First-principles data

[HSE06] PbZnAg2Se4 (space group I-4, #82): theoretical band gap = 0.22 eV
[r2SCAN+SOC] ScHfMo4 (space group F-43m), at 10 GPa: theoretical band gap = 0.00 eV